DFT results

transition-state theory on optB88-vdW//r²SCAN+rVV10 (no better than guessing on published processes) gives the initial uptake of tricarbonyl(trimethylenemethane)ruthenium after the inhibitor acetic acid (100 Pa; a layer with a one-molecule gap in each cell wherever it stays, which leaves SiOCH with none) on Ru(0001) (bare) versus SiOCH, represented by methylated amorphous SiO2 with 2.8 Si–CH3 and 1.4 OH per nm² (precursor supplied at 10 Pa) (remark: r2SCAN+rVV10 missed its lab check on sticking probabilities; first steps on ideal surfaces, not a film's selectivity; one patch of a glass that a learned potential made; the limits are for a further step that takes 1 s or no time; the slab may have a lower form; this approach missed its lab check on selectivity; uptake on Ru(0001) is rough; uptake on SiOCH may be too low) a lower bound on the uptake rate on Ru(0001) relative to that on SiOCH at 250 °C, as log10 of -14.0, a lower bound on the uptake rate on Ru(0001) relative to that on SiOCH at 350 °C, as log10 of -11.9, an upper estimate of log10 of the uptake rate on Ru(0001) relative to SiOCH at 250 °C of -12.4 and an upper estimate of log10 of the uptake rate on Ru(0001) relative to SiOCH at 350 °C of -8.4.